Calculated properties

compound  symmetry  theory  bulk modulus B0 [GPa]  experimental value
Cd3TeSe2  Imm2, orthorhombic  r2SCAN+rVV10  50  -
Ga2V2S5  P-3m1  r²SCAN  33  -
Li2CoN  P-3m1, trigonal  r²SCAN  76  -
copper peroxide  Pa-3, cubic  r2SCAN+U  195  -
Mg3NiU2Ru3SbO20  Cmm2, orthorhombic  r²SCAN  176  -
Na4CdO3  P21/c, monoclinic  r2SCAN+rVV10  63  -
TiCrMnC  P4/nmm, tetragonal  r²SCAN  107  -
FeNi9Al2  P-3m1  r²SCAN  206  -
La2PtBiSb  P-6m2, hexagonal  r2SCAN+D4  75  -
beryllium molybdate  P-1, triclinic  r2SCAN+rVV10  26  -
NbMo4N3  C2/m, monoclinic  r²SCAN  301  -
TlBiO4  P21/c, monoclinic  r²SCAN  121  -
ZnNiO2  Fd-3m, cubic  r2SCAN+U  203  -
MgAl2GeO6  P21/c, monoclinic  r²SCAN  166  -
Mo5O12  Pbcn, orthorhombic  r2SCAN+U  44  -
VMoO3  R3c, rhombohedral  r2SCAN+U  205  -
PdPtZn2  P4/mmm  r²SCAN  179  -
iron(III) iodide  Fd-3m, cubic  r2SCAN+U+rVV10  20  -
CrNb5O4  P4/mmm, tetragonal  r²SCAN  233  -
ZrCo2Zn  Fm-3m, cubic  r²SCAN  131  -
CuFeGaGeO6  Cm, monoclinic  r2SCAN+U+rVV10  155  -
beryllium phosphide  I41/amd, tetragonal  r²SCAN  96  -
ZnWS4  I-4  r2SCAN+rVV10  22  -
Mn6Ni5Cu25  P4/mmm, tetragonal  r²SCAN  155  -
TlOsO3  P63/mmc, hexagonal  r²SCAN  117  -
Cs2MgTe2  P42/mcm, tetragonal  r2SCAN+rVV10  16  -
SrCeBiAuO6  Pm, monoclinic  r²SCAN  102  -
Bi2MgHfO8  Imm2  r2SCAN+rVV10  159  -
wurtzite ZnTe  P63mc  r2SCAN+rVV10  52  ZnTe (cubic ZnS type, F-43m): bulk modulus = 51 GPa (mean cation polyhedral modulus, equals crystal's by symmetry)
vanadium monoxide  Cmcm, orthorhombic  r2SCAN+U  184  -
MnBe3AlB  R3m, rhombohedral  r²SCAN  156  -
HfTiCrC  P4mm, tetragonal  r²SCAN  155  -